CrCuBaTe3 (#11), neutral barium vacancy defect, vs. pure elements, 24 atoms/cell
functional: BEEF-vdW
remark: doubtful: it includes the strain energy of another functional's geometry
formation energy: 3.63 eV

PbCdSnS3 (P3m1), (11-20) surface, 8.1 Å film
functional: sX-LDA
calculated smallest direct gap: 2.011 eV

RuMnP4 (#10)
functional: PBEsol+SOC
net magnetic moment: 0.17 μB/atom

AgPt4 (#12)
functional: PET-OMAD-S (machine-learned potential)
volume: 15.3 Å³/atom

L12 Rh3Ti, palladium incorporated on the rhodium sublattice, site fraction 1/24
functional: r²SCAN+SOC
density of states within about 0.4 eV of the Fermi level: 0.822 states/eV per atom

ZnSc3O (#176)
functional: DFT-PBEsol
density of states within about 0.4 eV of the Fermi level: 0.829 states/eV per atom

ScPoBr (#59), two-dimensional crystal, 1-layer
functional: BEEF-vdW
electron affinity: 4.66 eV

ScHCl (#166), two-dimensional crystal, 3 ML
functional: DFT (LDA)
work function: 4.12 eV

VTiTa3C5(110) slab (#107), t_film = 8.7 Å
functional: r²SCAN+SOC
work function: 3.68 eV

Al3Ru (#136)
functional: M06-SX
calculated widest gap near the Fermi level: 0.574 eV
calculated gap between filled and empty levels: 0.574 eV

Rb2Sb2Al2O7(10-10) slab (#164), t_film = 14.8 Å
functional: PBEsol+D3(BJ)
remark: doubtful: it includes the strain energy of another functional's geometry
surface energy: 1.47 J/m2

niobium(10-10) slab (#194), t_film = 9.4 Å
functional: DFT-PBEsol
density of states within about 0.2 eV of the Fermi level: 1.220 states/eV per atom

MnLu2Se4 (#141), hafnium incorporated on the lutetium sublattice, site fraction 1/8
functional: DFT-PBEsol
lattice constant a: 7.926 Å
lattice constant c: 11.19 Å
mean distance from the doped site to its 6 nearest neighbours: 2.681 Å
change in volume per atom: -1.499 %

AgIr2Mg6(11-20) slab (#164), t_film = 4.5 Å
functional: DFT (r2SCAN)
mean distance to the nearest neighbour: 2.669 Å
distance between the film's outermost nuclei: 3.187 Å
shortest distance between two atoms: 2.607 Å

ZnCd4S4Se(010) slab (#44), t_film = 8.1 Å
functional: hybrid DFT (HSE06)
calculated band gap: 2.47 eV

tungsten triselenide (#63)
functional: r²SCAN+rVV10
density of states within about 0.4 eV of the Fermi level: 0.413 states/eV per atom
shear modulus (Hill average): 26.69 GPa
Young's modulus (Hill average): 65.20 GPa
Poisson's ratio (Hill average): 0.222

In2Ag2Ca (#69), gallium incorporated on the indium sublattice (5-fold site), site fraction 1/12
functional: SG4
remark: doubtful: it includes the strain energy of another functional's geometry
substitution energy: -0.18 eV

Hf6C3N2O (#12)
functional: r²SCAN+rVV10
density of states within about 0.4 eV of the Fermi level: 0.223 states/eV per atom

CrPt6Sb (P4/mmm), neutral Sb vacancy, 32-atom cell
functional: TM
remark: doubtful
net spin moment of the cell: 12.22 μB

Ge8Se5S3 (#8)
functional: r²SCAN-L
remark: doubtful: it includes the strain energy of another functional's geometry
formation energy: -0.21 eV/atom

calcium peroxide (#71)
functional: hybrid DFT (HSE06)
calculated smallest direct gap: 4.753 eV

Ga4InSb5(100) slab (#44), t_film = 8.8 Å
functional: DFT (r2SCAN)
mean distance to the nearest neighbour: 2.665 Å
distance between the film's outermost nuclei: 7.343 Å
shortest distance between two atoms: 2.633 Å

Ni6MgGe6(10-11) slab (#191), t_film = 11.4 Å
functional: HISS
remark: doubtful: it includes the strain energy of another functional's geometry
surface energy: 1.19 J/m2

KCs3H4S2Se2 (#1)
functional: PBE0
onset of strong absorption (10 per μm): 5.336 eV
reflectance at 589 nm: 6.650 %
refractive index at 589 nm: 1.695
extinction coefficient at 589 nm: 0.000
refractive index at 193 nm: 1.986
extinction coefficient at 193 nm: 0.520